According to r2SCAN, a vacant N site adjacent to H at an interstitial site in c-BN (0 charge state, C_3v configuration) has a bond length r(H–B) in the defect centre of 1.104 angstrom and a total spin magnetic moment of 0 Bohr magnetons.